orthorhombic C5H9N3 [P212121]
functional: r2SCAN+rVV10
E_form: -0.12 eV per atom

orthorhombic Ba3Ge5 [Cmcm]
functional: DFT-r2SCAN
E_form: -0.64 eV per atom

rhombohedral Mn23B3C3 [R3m]
functional: DFT-r2SCAN
E_form: -0.07 eV per atom

monoclinic In3Pt2Sr3 [C2/m]
functional: DFT-r2SCAN
E_form: -0.74 eV per atom

monoclinic Mo2RuNaO8 [C2/m]
functional: r2SCAN+U
E_form: -1.80 eV per atom

orthorhombic AuRh3Sc4 [Pmmm]
functional: DFT-r2SCAN
E_form: -0.98 eV per atom

cubic RuRa2LiO6 [Fm-3m]
functional: DFT-r2SCAN
E_form: -2.02 eV per atom

Tm5Ru2O12 [C2/m]
functional: DFT-r2SCAN
E_form: -3.09 eV per atom